Q: What does r2SCAN meta-GGA give for LuAlS3 (Pnma)?
A: The calculated density is 3.99 g/cc, the decomposition energy (negative if stable) is 11 meV atom⁻¹ and the cohesive energy of the solid is 5.13 eV atom⁻¹.

Q: What does r²SCAN+rVV10 give for CsCu(OH)2(110) (P21/c)?
A: The surface energy γ is 0.28 J/m2.

Q: What does r2SCAN meta-GGA give for Cu4Hg2Cd5S9 (C2)?
A: The calculated density is 5.63 g/cc, the decomposition energy (negative if stable) is 36 meV atom⁻¹, the cohesive energy of the solid is 2.91 eV atom⁻¹ and the total density of states (TDOS) at EF is 0.01 per eV per atom.

Task: estimate the DD-RSH-CAM with spin-orbit coupling result for Tl2SiSe3 (P-1).
Answer: computed DD-RSH-CAM minimum direct gap minus fundamental gap 0.11 eV

Q: What does r2SCAN meta-GGA give for BaCa3Hf2O7(O2) (Pmc21)?
A: The weighted surface energy of the Wulff shape is 0.81 J/m2, the Wulff area fraction of the main facet family is 48 %, the degree of flatness of the equilibrium particle shape is 1.57 and the formation energy ΔEf for a 5 nm crystallite is -3.123 eV atom⁻¹.

Task: estimate the r2SCAN meta-GGA result for LaZnGa (Pnma) (species: N2).
Answer: energy release (−ΔE) on reactive uptake of N2 4.69 eV per molecule and gravimetric N2 uptake in the first step 1.7 %

Q: What does r2SCAN meta-GGA give for CaPd3 (Pm-3m)?
A: The average volume per atom is 17.1 A^3/atom.

Q: What does VASP (PBEsol with hybrid band edges) give for BAs, doped with 10^18 cm⁻³ Be, grown at 900 °C with anion share 1?
A: The log₁₀(p/cm⁻³) is 17.85 and the supersaturation expressed as a chemical potential difference is -0.574 eV.

Q: What does HSE06 hybrid DFT give for Cd2SbO2(PO4) (Cmc21)?
A: The formation enthalpy is -1.69 eV atom⁻¹.

Q: What does r2SCAN meta-GGA give for CaDyNi4 (F-43m)?
A: The formation enthalpy is -0.27 eV atom⁻¹.

Q: What does r2SCAN meta-GGA give for Na4Lu3ScO8 (C2)?
A: The calculated density is 6.59 g/cc, the decomposition energy (negative if stable) is 13 meV atom⁻¹ and the cohesive energy of the solid is 5.82 eV atom⁻¹.

Task: estimate the DFT (PBE) result for Li2MgPt (Fm-3m).
Answer: formation enthalpy -0.47 eV atom⁻¹